- alpha-cristobalite SiO₂ (101) surface carrying 4.9 × 10¹⁴ single silanols/cm², band of the Si-O stretch of OH bonded to Si (mixed with the bend of OH bonded to Si; motion of the slab's own bonds; 5 modes per cell) at the reacting site before the step O-SiMe3* + SiCl4 → O-SiCl3* + SiMe3Cl (earlier: SiMe3(NMe2) binds at O-H and loses NMe2 as HNMe2), lateral cell size 1.6 nm²: PBEsol (remark: such values missed their lab check in r2SCAN+rVV10) mean harmonic wavenumber weighted by IR intensity 903 cm-1